Calculated properties

B3LYP-D4/C-PCM with 12 explicit outer waters gives [Ir(NH3)4(H2O)2]³⁺ dissolved in water (octahedral, singlet) an average Ir–NH3 bond length of 2.083 Å, a mean bond length ⟨Ir–O_w⟩ of 2.119 Å, a hydrogen-bond number N_HB (donor: solute, acceptor: outer waters) of 11 and a total number of HBs accepted from the outer solvating waters of 0.00.